Relaxed structures from a DFT study of Fe on B's site at the B core of the 30° Shockley partial in BAs (F-43m)

They can include metastable forms and reference structures, such as a clean host or a free molecule. Learned potentials proposed many of the starting structures, and made any amorphous part.

The defect in the perfect supercell (As288B287Fe, charge +1), relaxed in r2SCAN:
576
Lattice="17.5808 -16.5754 0 17.5808 16.5754 0 0 0 13.5337" pbc="T T T"
As 17.582 -14.503 0
B 19.535 -13.814 0
As 13.674 -11.739 0
As 19.532 -11.743 0
B 15.628 -11.05 0
B 21.486 -11.054 0
As 9.767 -8.978 0
As 15.626 -8.979 0
As 21.481 -8.983 0.001
B 11.72 -8.288 0
B 17.58 -8.289 0
B 23.435 -8.293 0.003
As 11.72 -6.217 0
As 17.577 -6.217 0
As 23.413 -6.22 0.009
B 7.815 -5.526 0
B 13.673 -5.527 0
B 19.53 -5.525 0.001
B 25.364 -5.52 0.025
As 7.814 -3.455 0
As 13.673 -3.455 0
As 19.531 -3.454 0
As 25.385 -3.448 0
As 31.26 -3.448 0.006
B 3.909 -2.764 0
B 9.768 -2.765 0
B 15.626 -2.765 0
B 21.484 -2.762 0.001
B 27.331 -2.736 0.026
As 3.908 -0.692 0
As 9.767 -0.693 0
As 15.627 -0.693 0
As 21.485 -0.69 0
As 27.341 -0.663 0.009
As 33.212 -0.687 0.001
B 0.004 0.001 0
B 5.861 -0.003 0
B 11.72 -0.003 0
B 17.58 -0.002 0
B 23.438 0.002 0.001
B 29.303 0.006 0.003
As 5.859 2.068 0
As 11.721 2.068 0
As 17.581 2.07 0
As 23.439 2.074 0
As 29.302 2.079 0.001
B 7.813 2.757 0
B 13.675 2.756 0
B 19.534 2.761 0
B 25.392 2.766 0.001
B 31.257 2.765 0
As 7.811 4.827 0.001
As 13.677 4.827 0.001
As 19.535 4.833 0
As 25.394 4.837 0
B 9.766 5.517 0.001
B 15.629 5.521 0
B 21.488 5.525 0
B 27.347 5.526 0
As 9.763 7.589 0.006
As 15.632 7.592 0
As 21.489 7.596 0
B 11.728 8.248 0.011
B 17.584 8.286 0
B 23.442 8.287 0
As 17.588 10.358 0.001
As 23.443 10.359 0
B 19.539 11.05 0
B 13.713 11.055 0.011
As 19.537 13.121 0
B 15.633 13.815 0.002
As 11.786 10.312 0.106
B 16.605 -13.813 1.692
As 16.604 -11.741 1.692
As 22.463 -11.744 1.692
B 18.557 -11.052 1.692
B 12.697 -11.05 1.692
As 12.697 -8.978 1.692
As 18.554 -8.98 1.692
As 24.414 -8.983 1.694
B 8.791 -8.288 1.691
B 14.65 -8.288 1.692
B 20.507 -8.289 1.693
As 8.791 -6.216 1.691
As 14.649 -6.217 1.692
As 20.5 -6.218 1.694
As 26.366 -6.222 1.696
B 10.744 -5.526 1.691
B 16.602 -5.526 1.692
B 22.45 -5.524 1.701
B 28.315 -5.52 1.723
As 4.885 -3.454 1.691
As 10.744 -3.455 1.691
As 16.602 -3.455 1.692
As 22.458 -3.452 1.693
As 28.328 -3.447 1.696
B 6.838 -2.764 1.691
B 12.697 -2.765 1.691
B 18.555 -2.763 1.692
B 24.412 -2.759 1.694
B 30.28 -2.759 1.695
As 0.979 -0.69 1.692
As 6.838 -0.693 1.692
As 12.697 -0.693 1.691
As 18.556 -0.692 1.692
As 24.414 -0.687 1.693
As 30.28 -0.687 1.694
B 2.932 -0.001 1.692
B 8.791 -0.004 1.692
B 14.65 -0.004 1.691
B 20.509 0 1.692
B 26.364 0.012 1.701
B 32.234 0.002 1.692
As 2.931 2.07 1.692
As 8.79 2.067 1.692
As 14.652 2.067 1.692
As 20.51 2.071 1.692
As 26.369 2.082 1.694
As 32.233 2.074 1.692
B 4.884 2.76 1.692
B 10.744 2.756 1.692
B 16.604 2.759 1.692
B 22.463 2.763 1.692
B 28.324 2.766 1.693
As 10.744 4.827 1.694
As 16.606 4.831 1.692
As 22.464 4.835 1.691
As 28.325 4.837 1.692
B 6.835 5.521 1.692
B 12.7 5.507 1.696
B 18.559 5.523 1.692
B 24.417 5.526 1.692
As 12.709 7.575 1.707
As 18.561 7.595 1.692
As 24.418 7.598 1.691
B 8.787 8.283 1.694
B 14.656 8.283 1.693
B 20.513 8.287 1.692
As 14.674 10.355 1.708
As 20.515 10.358 1.692
B 22.467 11.05 1.691
B 16.621 11.052 1.696
As 16.61 13.123 1.694
B 18.562 13.813 1.692
As 17.582 -14.504 3.383
B 19.535 -13.814 3.383
As 13.674 -11.74 3.383
As 19.533 -11.742 3.384
B 15.627 -11.051 3.383
B 21.486 -11.052 3.384
As 9.767 -8.978 3.383
As 15.626 -8.979 3.383
As 21.485 -8.981 3.384
B 11.72 -8.288 3.383
B 17.579 -8.289 3.384
B 23.438 -8.29 3.384
As 11.72 -6.217 3.383
As 17.576 -6.217 3.384
As 23.435 -6.218 3.385
B 7.815 -5.526 3.383
B 13.673 -5.526 3.383
B 19.528 -5.525 3.386
B 25.389 -5.526 3.385
As 7.815 -3.455 3.383
As 13.673 -3.455 3.383
As 19.531 -3.454 3.384
As 25.393 -3.453 3.383
As 31.258 -3.451 3.385
B 3.91 -2.763 3.383
B 9.768 -2.765 3.383
B 15.626 -2.765 3.383
B 21.484 -2.762 3.385
B 27.346 -2.759 3.385
As 3.909 -0.692 3.383
As 9.767 -0.694 3.383
As 15.627 -0.694 3.383
As 21.485 -0.69 3.384
As 27.347 -0.686 3.385
As 33.21 -0.69 3.384
B 0.002 0 3.383
B 5.861 -0.002 3.383
B 11.721 -0.004 3.383
B 17.58 -0.002 3.383
B 23.437 0.002 3.385
B 29.301 0.003 3.384
As 5.86 2.069 3.383
As 11.721 2.067 3.384
As 17.581 2.069 3.383
As 23.439 2.074 3.384
As 29.301 2.074 3.384
B 7.814 2.759 3.383
B 13.675 2.754 3.384
B 19.534 2.761 3.383
B 25.391 2.767 3.386
B 31.255 2.764 3.384
As 7.813 4.83 3.384
As 13.678 4.824 3.387
As 19.535 4.833 3.383
As 25.394 4.838 3.384
B 9.767 5.52 3.384
B 15.629 5.52 3.384
B 21.488 5.525 3.383
B 27.347 5.526 3.384
As 9.766 7.592 3.385
As 15.633 7.592 3.386
As 21.49 7.596 3.383
B 11.72 8.282 3.386
B 17.585 8.286 3.384
B 23.442 8.288 3.383
As 11.727 10.354 3.401
As 17.591 10.357 3.387
As 23.443 10.359 3.383
B 13.678 11.052 3.385
B 19.542 11.05 3.384
As 19.538 13.122 3.384
B 15.631 13.814 3.384
B 16.605 -13.813 5.075
As 16.604 -11.741 5.075
As 22.463 -11.743 5.075
B 18.557 -11.051 5.075
B 12.697 -11.05 5.075
As 12.697 -8.979 5.075
As 18.555 -8.98 5.075
As 24.415 -8.981 5.075
B 8.791 -8.288 5.075
B 14.65 -8.288 5.075
B 20.508 -8.289 5.075
As 8.791 -6.216 5.075
As 14.648 -6.217 5.075
As 20.506 -6.217 5.075
As 26.368 -6.218 5.075
B 10.744 -5.526 5.075
B 16.601 -5.526 5.075
B 22.459 -5.525 5.075
B 28.318 -5.522 5.075
As 4.886 -3.454 5.075
As 10.744 -3.455 5.075
As 16.602 -3.455 5.075
As 22.462 -3.453 5.075
As 28.325 -3.451 5.075
B 6.839 -2.764 5.075
B 12.697 -2.765 5.075
B 18.555 -2.763 5.075
B 24.416 -2.762 5.075
B 30.279 -2.761 5.075
As 0.979 -0.691 5.075
As 6.838 -0.693 5.075
As 12.697 -0.694 5.075
As 18.556 -0.692 5.075
As 24.416 -0.69 5.075
As 30.279 -0.689 5.075
B 2.932 -0.001 5.075
B 8.791 -0.003 5.075
B 14.651 -0.005 5.075
B 20.508 0 5.075
B 26.368 0.003 5.075
B 32.233 0.001 5.075
As 2.931 2.071 5.075
As 8.79 2.068 5.075
As 14.653 2.065 5.075
As 20.51 2.072 5.075
As 26.37 2.075 5.075
As 32.232 2.073 5.075
B 4.884 2.76 5.075
B 10.744 2.758 5.075
B 16.605 2.759 5.075
B 22.462 2.764 5.075
B 28.324 2.764 5.075
As 10.744 4.829 5.075
As 16.607 4.83 5.075
As 22.464 4.835 5.075
As 28.324 4.836 5.075
B 6.836 5.522 5.075
B 12.698 5.518 5.075
B 18.559 5.523 5.075
B 24.417 5.527 5.075
As 12.701 7.59 5.075
As 18.562 7.594 5.075
As 24.418 7.598 5.075
B 8.788 8.285 5.075
B 14.653 8.285 5.075
B 20.514 8.287 5.075
As 14.658 10.357 5.075
As 20.517 10.358 5.075
B 22.469 11.05 5.075
B 16.61 11.051 5.075
As 16.608 13.123 5.075
B 18.561 13.813 5.075
As 11.726 10.354 6.749
As 17.582 -14.504 6.766
B 19.535 -13.814 6.766
As 13.674 -11.74 6.766
As 19.533 -11.742 6.766
B 15.627 -11.051 6.766
B 21.486 -11.052 6.766
As 9.767 -8.978 6.767
As 15.626 -8.979 6.766
As 21.485 -8.981 6.766
B 11.72 -8.288 6.767
B 17.579 -8.289 6.766
B 23.438 -8.29 6.766
As 11.72 -6.217 6.767
As 17.576 -6.217 6.766
As 23.435 -6.218 6.765
B 7.815 -5.526 6.767
B 13.673 -5.526 6.767
B 19.528 -5.525 6.764
B 25.389 -5.526 6.764
As 7.815 -3.455 6.767
As 13.673 -3.455 6.767
As 19.531 -3.454 6.766
As 25.393 -3.453 6.767
As 31.258 -3.452 6.765
B 3.91 -2.763 6.766
B 9.768 -2.765 6.767
B 15.626 -2.765 6.767
B 21.484 -2.761 6.765
B 27.346 -2.759 6.765
As 3.909 -0.692 6.766
As 9.767 -0.694 6.767
As 15.627 -0.694 6.767
As 21.485 -0.69 6.766
As 27.347 -0.686 6.765
As 33.21 -0.69 6.766
B 0.002 0 6.766
B 5.862 -0.002 6.766
B 11.721 -0.004 6.767
B 17.58 -0.002 6.767
B 23.437 0.002 6.765
B 29.301 0.003 6.766
As 5.86 2.069 6.766
As 11.721 2.067 6.766
As 17.581 2.069 6.767
As 23.439 2.074 6.766
As 29.301 2.074 6.766
B 7.814 2.759 6.766
B 13.675 2.754 6.765
B 19.534 2.761 6.767
B 25.391 2.767 6.764
B 31.255 2.764 6.766
As 7.813 4.83 6.766
As 13.678 4.824 6.763
As 19.535 4.833 6.767
As 25.394 4.838 6.766
B 9.767 5.52 6.766
B 15.629 5.52 6.766
B 21.488 5.525 6.767
B 27.347 5.526 6.766
As 9.766 7.592 6.765
As 15.633 7.592 6.764
As 21.49 7.596 6.767
B 11.72 8.282 6.764
B 17.585 8.286 6.766
B 23.442 8.288 6.767
As 17.591 10.357 6.763
As 23.443 10.359 6.767
B 13.678 11.052 6.764
B 19.542 11.05 6.765
As 19.538 13.122 6.766
B 15.631 13.814 6.766
B 22.45 -5.524 8.449
B 28.315 -5.52 8.427
B 26.364 0.012 8.448
As 12.709 7.575 8.443
As 14.674 10.355 8.443
B 16.605 -13.813 8.458
As 16.604 -11.741 8.458
As 22.463 -11.744 8.458
B 18.557 -11.052 8.458
B 12.697 -11.05 8.458
As 12.697 -8.978 8.458
As 18.554 -8.98 8.458
As 24.414 -8.983 8.456
B 8.791 -8.288 8.458
B 14.65 -8.288 8.458
B 20.507 -8.289 8.457
As 8.791 -6.216 8.459
As 14.649 -6.217 8.458
As 20.5 -6.218 8.456
As 26.366 -6.222 8.453
B 10.744 -5.526 8.459
B 16.602 -5.526 8.458
As 4.885 -3.454 8.458
As 10.744 -3.455 8.459
As 16.602 -3.455 8.458
As 22.458 -3.452 8.457
As 28.328 -3.448 8.454
B 6.838 -2.764 8.458
B 12.697 -2.765 8.459
B 18.555 -2.763 8.458
B 24.412 -2.759 8.456
B 30.28 -2.759 8.456
As 0.979 -0.69 8.458
As 6.838 -0.693 8.458
As 12.697 -0.693 8.459
As 18.556 -0.692 8.458
As 24.414 -0.686 8.456
As 30.28 -0.687 8.456
B 2.932 -0.001 8.458
B 8.791 -0.004 8.458
B 14.65 -0.004 8.459
B 20.509 0 8.458
B 32.234 0.002 8.458
As 2.931 2.07 8.458
As 8.79 2.067 8.458
As 14.652 2.067 8.458
As 20.51 2.071 8.458
As 26.369 2.081 8.456
As 32.233 2.074 8.458
B 4.884 2.76 8.458
B 10.744 2.756 8.458
B 16.604 2.759 8.458
B 22.463 2.763 8.458
B 28.324 2.766 8.457
As 10.744 4.827 8.456
As 16.606 4.831 8.458
As 22.464 4.835 8.458
As 28.324 4.837 8.458
B 6.835 5.521 8.458
B 12.7 5.507 8.454
B 18.559 5.523 8.458
B 24.417 5.526 8.458
As 18.561 7.595 8.458
As 24.418 7.598 8.458
B 8.787 8.283 8.455
B 14.656 8.282 8.457
B 20.513 8.287 8.458
As 20.515 10.358 8.458
B 22.467 11.05 8.458
B 16.621 11.052 8.454
As 16.61 13.123 8.456
B 18.562 13.813 8.458
As 11.784 10.312 10.045
As 17.582 -14.503 10.15
B 19.535 -13.814 10.15
As 13.674 -11.739 10.15
As 19.532 -11.743 10.15
B 21.486 -11.054 10.149
B 15.628 -11.05 10.15
As 21.481 -8.983 10.149
B 17.58 -8.289 10.15
B 23.435 -8.293 10.147
As 23.413 -6.22 10.141
B 19.53 -5.525 10.149
B 25.363 -5.52 10.124
As 19.531 -3.454 10.15
As 25.385 -3.448 10.15
As 31.26 -3.448 10.144
B 21.484 -2.762 10.149
B 27.331 -2.736 10.125
As 3.908 -0.692 10.15
As 21.485 -0.69 10.15
As 27.342 -0.663 10.141
As 33.212 -0.687 10.149
B 0.004 0.001 10.149
B 23.438 0.002 10.149
B 29.303 0.006 10.147
As 5.859 2.068 10.15
As 23.439 2.074 10.15
As 29.302 2.079 10.149
B 7.813 2.757 10.15
B 25.392 2.765 10.149
B 31.257 2.765 10.149
As 7.811 4.827 10.149
As 13.677 4.827 10.149
B 9.766 5.517 10.148
B 15.629 5.521 10.15
B 27.347 5.526 10.15
As 9.763 7.588 10.144
As 15.632 7.592 10.149
B 11.727 8.248 10.139
B 17.584 8.286 10.15
As 17.588 10.358 10.149
B 13.712 11.055 10.139
B 15.633 13.815 10.148
As 9.767 -8.978 10.15
As 15.626 -8.979 10.15
B 11.72 -8.288 10.15
As 11.72 -6.217 10.15
As 17.577 -6.217 10.15
B 7.815 -5.526 10.15
B 13.673 -5.527 10.15
As 7.814 -3.455 10.15
As 13.673 -3.455 10.15
B 3.909 -2.764 10.15
B 9.768 -2.765 10.15
B 15.626 -2.765 10.15
As 9.767 -0.693 10.15
As 15.627 -0.693 10.15
B 5.861 -0.003 10.15
B 11.72 -0.003 10.15
B 17.58 -0.002 10.15
As 11.721 2.068 10.15
As 17.581 2.07 10.15
B 13.675 2.756 10.15
B 19.534 2.761 10.15
As 19.535 4.833 10.15
As 25.394 4.837 10.15
B 21.488 5.525 10.15
As 21.489 7.596 10.15
B 23.442 8.287 10.15
As 23.443 10.359 10.15
B 19.539 11.05 10.15
As 19.537 13.121 10.15
B 16.608 -13.81 11.842
As 16.605 -11.739 11.842
As 22.457 -11.749 11.842
B 18.558 -11.051 11.842
B 12.697 -11.05 11.842
As 12.697 -8.978 11.842
As 18.555 -8.979 11.842
As 24.396 -9 11.842
B 8.791 -8.288 11.842
B 14.65 -8.288 11.842
B 20.509 -8.289 11.842
As 26.241 -6.263 11.841
As 8.791 -6.216 11.842
As 14.649 -6.217 11.842
As 20.503 -6.217 11.842
B 10.744 -5.527 11.842
B 16.602 -5.526 11.842
B 22.456 -5.524 11.842
Fe 28.321 -5.521 11.843
As 4.885 -3.454 11.842
As 10.744 -3.455 11.842
As 16.602 -3.455 11.842
As 22.458 -3.452 11.842
As 28.324 -3.312 11.842
B 6.838 -2.764 11.842
B 12.697 -2.765 11.842
B 18.555 -2.763 11.842
B 24.411 -2.759 11.842
B 30.309 -2.736 11.842
As 0.978 -0.692 11.842
As 6.838 -0.693 11.842
As 12.697 -0.693 11.842
As 18.556 -0.692 11.842
As 24.414 -0.687 11.842
As 30.29 -0.663 11.842
B 2.931 -0.003 11.842
B 8.791 -0.003 11.842
B 14.651 -0.004 11.842
B 20.509 0 11.842
B 26.366 0.006 11.842
B 32.245 0.011 11.842
As 2.929 2.069 11.842
As 8.79 2.068 11.842
As 14.652 2.067 11.842
As 20.51 2.072 11.842
As 26.369 2.079 11.842
As 32.236 2.08 11.842
B 4.882 2.756 11.842
B 10.744 2.759 11.842
B 16.604 2.759 11.842
B 22.463 2.763 11.842
B 28.324 2.764 11.842
As 10.744 4.831 11.842
As 16.606 4.831 11.842
As 22.464 4.835 11.842
As 28.324 4.837 11.842
B 6.83 5.508 11.842
B 12.7 5.516 11.842
B 18.558 5.523 11.842
B 24.417 5.526 11.842
As 12.706 7.588 11.842
As 18.56 7.595 11.842
As 24.418 7.598 11.842
B 8.776 8.248 11.841
B 14.656 8.283 11.842
B 20.513 8.287 11.842
As 14.661 10.353 11.842
As 20.515 10.358 11.842
B 16.612 11.049 11.842
B 22.467 11.05 11.842
As 16.606 13.121 11.842
B 18.56 13.812 11.842
